Calculated properties

We ran HSE06 on an O vacancy (charge +1; the missing O was bonded to 1 In and 3 Zn; nearest metals In at 2.2 Å, Zn at 2.4 Å, Zn at 2.5 Å, Zn at 2.6 Å and Zn at 3.3 Å) in amorphous In-Zn-O with In:Zn = 1:2 (remark: not checked against measurements; a learned potential made the glass; the structure isn't a minimum in HSE06; it may ionize in a larger cell) and found that its energy measured from the midpoint of the two neighbouring charge states' energies (never thermodynamically stable if positive) is 0.87 eV.

We ran r2SCAN+rVV10 on the reaction PH2* → PH* + H* (decomposition of an adsorbed fragment; the group's H moves to a surface C atom that is bonded to its site) at two bonded surface atoms (Si-PH2 and bare C) on 4H-SiC (112̄0) surface with the remaining sites H-covered (lateral cell area of 1.07 nm²) and found that its transition-state Bader charge of the reacting C atom is -2.29 e, its transition-state Bader charge of the reacting P atom is 0.03 e and its transition-state Bader charge of the reacting H atom is 0.00 e.